Task: estimate the LAK on r2SCAN geometries result for an O atom (bonded to 1 Ga and 3 Zn; 3.03 Å from the defect) at an O vacancy (charge 0; the missing O was bonded to 2 Ga and 1 Zn; nearest metals Zn at 1.4 Å, Ga at 1.6 Å, Ga at 2.6 Å, Ga at 3.2 Å and Zn at 3.5 Å) in a-InGaZnO₄ (cooling rate 3 K/ps) (remark: such values missed their lab check; a learned potential made the glass).
Answer: ¹⁷O quadrupolar coupling constant C_Q 2.06 MHz